Calculated properties

rutile TiO2 in P42/mnm, Ag on Ti's site; DFT-HSE06; minimum Ag–O interatomic distance in charge state +1: 1.97 Å; displacement of Ag from the lattice site in charge state +1: 0.01 Å; minimum Ag–O interatomic distance in charge state 0: 2.00 Å; displacement of Ag from the lattice site in charge state 0: 0.00 Å; minimum Ag–O interatomic distance in charge state -1: 2.09 Å; displacement of Ag from the lattice site in charge state -1: 0.00 Å